First-principles data

crystal  case  functional  remark  most stable defect charge state at the valence-band edge of 4H-SiC [e]  q at EF = E_CBM (4H-SiC) [e]
Al_Si near the interface of SiO2 with the polar (0001) and (000-1) faces of 4H-SiC  1.4 Å into the 4H-SiC from interface 2, the C face, (000-1), of 4H-SiC against SiO2, at a site bonded to 4 C  r2SCAN meta-GGA  one site in one model; shallow levels aren't counted  0.00  -1
C dangling bond (backed by three Si) with added OH near the interface of Al2O3 on 4H-SiC(0001)  1.1 Å into the 4H-SiC from interface 2, the C face, (000-1), of 4H-SiC against Al2O3  HISS  one site in one model; shallow levels aren't counted; a lower structure may be missing; the passivant also bonds to other atoms; the passivant doesn't stay bonded at the defect; the defect moves or rebonds away from this site; its depth differs with its charge  1  0.00